Computed values

| Formula | Symmetry | System | Functional | net spin moment [μB/atom] |
|---|---|---|---|---|
| (110) CoFe<sub>3</sub>Ni surface | P4mm, #99 | 3.5 Å slab | DFT-HSE06 | 2.48 |